MnFeSe2 (space group Cm) by r2SCAN+rVV10 → magnetic moment 0.00 μ_B/atom
TmNiSi (space group Pnma) by GGA-PBE (remark: 4f moments left out) → magnetic moment 0.00 μ_B/atom
Cr2CsF5O (space group I4_1md) by GGA-PBE → magnetic moment 0.00 μ_B/atom
Ba4Hg5I2O8 (space group P-1) by r²SCAN → magnetic moment 0.00 μ_B/atom
Al2HgSe4 (space group I-42m) by r²SCAN → magnetic moment 0.00 μ_B/atom
Ni7Pd (space group P4/mmm) by r²SCAN → magnetic moment 0.69 μ_B/atom
BiCl6Cs2Cu (space group P6_3mc) by r2SCAN+rVV10 → magnetic moment 0.00 μ_B/atom
NiSSi (space group P2_13) by GGA-PBE → magnetic moment 0.00 μ_B/atom
AcCs2I6K (space group R3) by r2SCAN+rVV10 → magnetic moment 0.00 μ_B/atom
CsF2Rb (space group R-3m) by r²SCAN → magnetic moment 0.00 μ_B/atom
SrMo6S8 (space group R-3) by r²SCAN → magnetic moment 0.12 μ_B/atom
Mo3Ir (space group Pm-3n) by r²SCAN → magnetic moment 0.00 μ_B/atom
Ho2Ir7 (space group R-3m) by GGA-PBE (remark: 4f moments left out) → magnetic moment 0.00 μ_B/atom
Ba2CoNbO6 (space group Fm-3m) by r²SCAN → magnetic moment 0.00 μ_B/atom
Ac2FeMgO6 (space group C2/m) by r2SCAN+U → magnetic moment 0.40 μ_B/atom
Ca2CuFeO3S (space group P4/nmm) by r²SCAN → magnetic moment 0.00 μ_B/atom
BeI4Mg (space group P-42c) by r2SCAN+rVV10 → magnetic moment 0.00 μ_B/atom
C2ClLu3 (space group P-3m1) by r²SCAN → magnetic moment 0.00 μ_B/atom
CoIn5Sr (space group P4/mmm) by r²SCAN → magnetic moment 0.00 μ_B/atom
CdIn2O4 (space group P4_122) by r²SCAN → magnetic moment 0.00 μ_B/atom
Cu3MnO5 (space group P-1) by r²SCAN → magnetic moment 0.00 μ_B/atom
F12K2Pd3 (space group P-1) by r²SCAN → magnetic moment 0.00 μ_B/atom
Lu3O3(BO3) (space group P63/m) by GGA-PBE → magnetic moment 0.00 μ_B/atom
GdKO6SrW (space group F-43m) by r²SCAN → magnetic moment 0.70 μ_B/atom